Computed values

Task: estimate the DFT-HSE06 result for an Y substitutional on La in hexagonal La2O3 (P-3m1) (charge +1, spin 1/2, about C1 symmetry, nucleus: La with 7 O at 2.33 to 2.80 Å, 2.8 Å from the atom with the most spin) (remark: the isotropic part lacks core polarization).
Answer: principal ¹³⁹La hyperfine coupling of smallest magnitude -13.0 MHz, principal ¹³⁹La hyperfine coupling of second-largest magnitude -13.8 MHz and principal ¹³⁹La hyperfine coupling of largest magnitude -15.8 MHz